First-principles data

crystal & space group & case & functional & remark & result \\
\hline
Pt4Cu3Al & I4/mmm & - & DFT (r2SCAN) & - & density of states within about 0.2 eV of the Fermi energy 0.375 states/eV per atom \\
CrRhNi6 & Fmmm & - & DFT (PBEsol) & - & lattice constant a 4.977 Å; cell parameter along the b axis 7.065 Å; unit-cell parameter c 9.897 Å; density 9.678 g/cm^3; mean distance to the closest neighbouring atom 2.447 Å \\
In2Al3AsP4 & R3m & - & DFT (PBEsol) & - & volume 22.8 A^3/atom \\
orthorhombic SrSnO3 & Pnma & - & DFT (PBEsol) & - & average electron effective mass 0.40 mₑ \\
BaSrTi2O6 & P4/mmm & under biaxial strain of +1.6% in the (001) plane & DFT (r2SCAN) & - & lattice constant a 4.019 Å; unit-cell parameter c 7.830 Å; density 5.470 g/cm^3; mean distance to the closest neighbouring atom 2.141 Å; min. Ba–1NN distance 2.842 Å; maximum first-shell Ba–neighbour separation r_max 2.848 Å \\
UCo2Si2 & Fmmm & under biaxial strain of +3% in the (001) plane & DFT (PBEsol) & - & density of states within about 0.4 eV of the Fermi energy 1.459 states/eV per atom; spin polarisation near the Fermi level 9.72 %; largest on-site spin moment 1.365 μ_B; E_strain 6.831 meV per atom; mean in-plane stress (negative in compression) 3.961 GPa \\
SiH3F2NOS & P-1 & 0.5 GPa & HSE06+D3 & - & theoretical lowest direct bandgap 7.319 eV \\
PbCdSn2S4 & I4/mmm & - & AM05 & - & volume 23.7 A^3/atom \\
SrLaFe2O5 & P4/mmm & - & hybrid DFT (HSE06) & doubtful: it includes the strain energy of another functional's geometry & formation energy from the elements -2.43 eV/atom \\
Pd6AuAg & P4/mmm & on the lattice of Pd6AuCu & PET-MAD-S 1.6 (machine-learned potential) & - & elastic modulus C44 77.93 GPa; VRH Poisson's ratio 0.377; v_L (polycrystal) 4.399 km/s; v_t (polycrystal) 1.956 km/s; θ_D from the mean sound velocity 267.1 K \\
Mo3Pt2 & P63/mmc & - & DFT (PBEsol) & - & formation energy from the elements 0.58 eV/atom \\
Mn6GaGe & P4/mmm & under biaxial strain of -1% in the (100) plane & hybrid DFT (HSE06) & doubtful & E_strain 1.277 meV per atom; mean in-plane stress (negative in compression) -1.363 GPa \\